Computed values

compound & system & method & Si-C distance (breaking bond) [Å] & Si-C Mayer bond order (breaking bond) & H-O distance (breaking bond) [Å] & H-O Mayer bond order (breaking bond) & Si-O distance (forming bond) [Å] & Si-O Mayer bond order (forming bond) \\
\hline
saddle point for the gas-phase Si(CH$_{3}$)$_{4}$ + CH$_{3}$OH → Si(CH$_{3}$)$_{3}$(OCH$_{3}$) + CH$_{4}$ protonolysis reaction & via the spin-singlet route & ωB97X-D3(BJ) & 2.27 & 0.67 & 1.07 & 0.63 & 1.92 & 0.56 \\